According to DFT (PBEsol), cubic vanadium copper telluride V4CuTe8 [F-43m] has a bulk modulus of 59 GPa.
At the SevenNet-l3i5 (machine-learned potential) level, tetragonal nickel gold antimonide Ni9AuSb2 [P4/mmm] shows a bulk modulus of 172 GPa.
According to EAM (force field), cubic intermetallic AuCu7 [Fm-3m] has a bulk modulus of 110 GPa.
According to MACE-MPA-0 (machine-learned potential), Nb3Al2Mo4 [P-3m1] has a bulk modulus of 195 GPa.
According to EAM (force field), Ti10PdPt [C2/m] has a bulk modulus of 129 GPa.
At the DFT (PBEsol) level, Pd8SbP2 [C2/m] shows a bulk modulus of 181 GPa.
According to SevenNet-l3i5 (machine-learned potential), cubic copper calcium telluride Cu3CaTe4 [P-43m] has a bulk modulus of 40 GPa.
At the DFT (PBEsol) level, cubic intermetallic Li2MgSn [F-43m] shows a bulk modulus of 38 GPa.
According to DFT (PBEsol), cubic perovskite BaMoO3 has a bulk modulus of 198 GPa.
According to DFT (PBEsol), BiGaO2S [P4mm] has a bulk modulus of 106 GPa.
At the DFT (PBEsol) level, monoclinic sodium yttrium scandium telluride Na2YScTe4 [P2/m] shows a bulk modulus of 34 GPa.
According to MEAM (force field), orthorhombic intermetallic Ti3Co5 [Cmmm] has a bulk modulus of 169 GPa.
According to PET-OMat-S (machine-learned potential), orthorhombic intermetallic TiTaCo4Ni2 [Pmm2] has a bulk modulus of 211 GPa.
At the SevenNet-0 (machine-learned potential) level, monoclinic ordered Zr0.8Ti0.2S [C2/m] shows a bulk modulus of 110 GPa.
At the MACE-MPA-0 (machine-learned potential) level, MgZnAsH [R-3m] shows a bulk modulus of 56 GPa.
At the r2SCAN+D3(BJ) level, triclinic C16H4F6P2Te2 [P-1] shows a bulk modulus of 11 GPa.
According to PET-OMat-S (machine-learned potential), tetragonal intermetallic MnCo2Al [P4/mmm] has a bulk modulus of 184 GPa.
At the PET-OMat-S (machine-learned potential) level, orthorhombic barium tin germanide Ba3Sn2Ge2 [Immm] shows a bulk modulus of 29 GPa.
According to SevenNet-l3i5 (machine-learned potential), tetragonal intermetallic TaMnPd6 [P4/mmm] (at 10 GPa) has a bulk modulus of 208 GPa.
At the DFT (r2SCAN) level, rhombohedral intermetallic Mg4Co2NiZn [R-3m] shows a bulk modulus of 68 GPa.
At the PET-OMat-S (machine-learned potential) level, hexagonal titanium ruthenium carbide Ti2RuC [P63/mmc] shows a bulk modulus of 197 GPa.
According to PET-OMat-S (machine-learned potential), RhCo2Ni8 [C2/m] has a bulk modulus of 193 GPa.
At the PET-OMat-S (machine-learned potential) level, CuAl [Pm-3m] (on the lattice of NiAl) shows a bulk modulus of 186 GPa.
At the PET-OMat-S (machine-learned potential) level, Ir12Co2Ni [I4/m] shows a bulk modulus of 295 GPa.
According to EAM (force field), trigonal intermetallic Ti3Co2Cu [P-3m1] has a bulk modulus of 124 GPa.
According to MACE-MPA-0 (machine-learned potential), orthorhombic intermetallic Ti4CdAg [Pmmn] has a bulk modulus of 101 GPa.
According to DFT (r2SCAN), orthorhombic MgScNO [Pbcm] has a bulk modulus of 151 GPa.
At the MACE-MPA-0 (machine-learned potential) level, Ti4IrNiAl6 [Imm2] shows a bulk modulus of 141 GPa.
According to DFT (r2SCAN), TiZnGa [P63/mmc] has a bulk modulus of 123 GPa.
According to MACE-MPA-0 (machine-learned potential), trigonal intermetallic Mn2Co3Sn [P-3m1] has a bulk modulus of 169 GPa.
According to PET-MAD-S 1.6 (machine-learned potential), rhombohedral Pt2Ge3Se5 [R-3m] has a bulk modulus of 80 GPa.
At the MACE-MPA-0 (machine-learned potential) level, Ti2Ru2CoCuAl2 [I-4] shows a bulk modulus of 190 GPa.